Computed values

the Mo(321) step surface with an atomic N adlayer (θ_N = 5.4 atoms/nm²) was studied in rev-vdW-DF2 (remark: this method missed its lab check on pure metals), where its mean adsorption energy per N atom (N taken from gaseous NH3 minus 3/2 H2, negative if exothermic) equals -0.98 eV.
Within rev-vdW-DF2, a layer of atomic N on the ferromagnetic Co(0001) surface (θ_N = 10.5 atoms/nm²) (remark: this method missed its lab check on pure metals) is found to have a mean adsorption energy per N atom (N taken from gaseous NH3 minus 3/2 H2, negative if exothermic) of 0.74 eV.
a layer of atomic N on the Si/Ti-terminated Ti5Si3(0001) surface (10.4 N atoms/nm²) was studied in rev-vdW-DF2 (remark: this method missed its lab check on pure metals; metastable, as a structure with one of the layer's atoms under the surface lies lower), where its mean adsorption energy per N atom (N taken from gaseous NH3 minus 3/2 H2, negative if exothermic) equals -0.28 eV.